Simulation summary

tetragonal Ga5CoTi in I4/mmm, interstitial hydrogen (H_i) by r²SCAN => binding energy for single-H insertion -0.36 eV, effective volume of one added hydrogen atom 2.5 Å³, ΔM_tot of the cell on adding one H atom 0.00 Bohr magnetons
LaTh3Al8 in Pmmn, interstitial H by r²SCAN => binding energy for single-H insertion 0.99 eV, effective volume of one added hydrogen atom 1.8 Å³, ΔM_tot of the cell on adding one H atom -0.72 Bohr magnetons
tetragonal IrRh5Co6Ta4 in I-4m2, interstitial hydrogen (H_i) by r²SCAN => binding energy for single-H insertion 0.37 eV, effective volume of one added hydrogen atom 0.3 Å³, ΔM_tot of the cell on adding one H atom -1.07 Bohr magnetons, total moment difference M_tot(host) − M_tot(host + one H atom) 1.07 Bohr magnetons
trigonal Be2TiC2 in P-3m1, interstitial hydrogen (H_i) by r²SCAN => binding energy for single-H insertion -1.35 eV, effective volume of one added hydrogen atom 2.8 Å³, ΔM_tot of the cell on adding one H atom 0.00 Bohr magnetons
monoclinic ZrEu4N4 in C2/m, interstitial hydrogen (H_i) by r²SCAN => binding energy for single-H insertion 1.08 eV, effective volume of one added hydrogen atom -0.2 Å³, ΔM_tot of the cell on adding one H atom -1 Bohr magnetons
trigonal NbTa4C5 in P-3m1, interstitial hydrogen (H_i) by r²SCAN => binding energy for single-H insertion -1.02 eV, effective volume of one added hydrogen atom 2.1 Å³, ΔM_tot of the cell on adding one H atom 0.00 Bohr magnetons
tetragonal MoNb5Sb2 in P-4m2, interstitial hydrogen (H_i) by r²SCAN (remark: in a cell of 8 atoms) => binding energy for single-H insertion -0.04 eV, effective volume of one added hydrogen atom 2.8 Å³
hexagonal VTa2B6 in P6/mmm, interstitial hydrogen (H_i) by GGA-PBEsol => binding energy for single-H insertion -2.18 eV, effective volume of one added hydrogen atom 2.7 Å³, ΔM_tot of the cell on adding one H atom 0.00 Bohr magnetons